DFT results

With MS1, we obtain for a Pt_{Ir} center in A15 V3Ir (space group Pm-3n) (25% Pt) a density of states within about 0.4 eV of the Fermi level of 0.808 states/eV per atom.
With r2SCAN+rVV10+SOC, we obtain for TiWCoPt (space group Pmmm) a density of states within about 0.4 eV of the Fermi level of 0.798 states/eV per atom.
With r²SCAN, we obtain for a neutral C_{i} center in WNi2 (space group P6/mmm) (36-atom cell) (remark: doubtful) a density of states within about 0.4 eV of the Fermi level of 0.658 states/eV per atom.
Calculations on a P_{O} center (6-fold site) in orthorhombic La2CoO4 (1 in 16) with GGA-PBEsol yield a density of states within about 0.4 eV of the Fermi level of 0.344 states/eV per atom, a spin polarisation near the Fermi level of -45.83 % and a largest spin moment on one atom of 1.554 μB.